Simulation summary

According to SevenNet-0+D3(BJ) (machine-learned potential), ZnPb2O3 in P-3m1, trigonal (remark: without LO-TO splitting) has a highest zone-center phonon of 408 cm⁻¹.
According to SevenNet-l3i5 (machine-learned potential), ScCuRbF6 in P312, trigonal (remark: without LO-TO splitting) has a highest zone-center phonon of 448 cm⁻¹.